Calculated properties

MACE-MPA-0 (machine-learned potential) predicts that Cs₂K₃AgO₂Te in P-4m2 has a lowest optical phonon frequency at Γ (imaginary shown as negative) of 34.58 1/cm.
DFT (PBEsol) gives ZrSn2SiO8 in P3m1 (on the lattice of TiSn2SiO8) a CBM effective mass of 0.74 m_0.
DFT (PBE) gives RhCo in R-3m ((11-20) biaxial strain, ε = +1.2%) an εzz (z normal to the (11-20) plane) of -0.695 %.
SevenNet-l3i5 (machine-learned potential) gives SrPbTi₂O₆ in Pmm2 (under uniaxial strain of +3.6% in the [010] direction) an E(ε) − E(0) of 3.660 meV/atom and a uniaxial stress σ (positive in tension) of 2.198 GPa.